DFT-PBE predicts that a neutral Si-site vacancy (site 3 of 3) in Sn₂GeSi₅ (Cm) (32-atom supercell) has a mean outward shift of the defect site's first shell of neighbours of -0.245 Å and a largest shift of a host atom of 0.655 Å.
DFT-PBEsol predicts that a neutral In-site vacancy in InAlAsSb (P3m1) (36-atom supercell) has a mean outward shift of the defect site's first shell of neighbours of -0.347 Å and a largest shift of a host atom of 0.383 Å.